Calculated properties

RbO4I [F-43m] by LAK => computed minimum direct band gap 2.659 eV
YLaSb2Te2 [P4mm, No. 99] by DFT (PBEsol) => cell volume per atom 28.6 Å3/atom
TiPd3 [Pm-3m], on the lattice of TiRh3 by DFT (PBE) => min. optical phonon freq. at Γ (imag. as negative) 150.7 cm^-1
TlSe [F-43m] by LDA (VWN) (remark: doubtful: it includes the strain energy of another functional's geometry) => total-energy difference E − E_I4/mcm 156.1 meV atom⁻¹
Sr2PbTiO6 [I4/m] by SevenNet-l3i5 (machine-learned potential) => ΔE_f -2.40 eV per atom
C14 TiMn2 by WC (remark: doubtful) => net spin moment 0.00 μB per atom
PbSiGe2 [P2, No. 3] by DFT (PBE) => ΔE_f 0.36 eV per atom
ordered Ge0.75Si0.25 [R3m, No. 160], biaxial ε_∥ = -2.4%, (11-20) plane by Tersoff (force field) => min. optical phonon freq. at Γ (imag. as negative) 115.0 cm^-1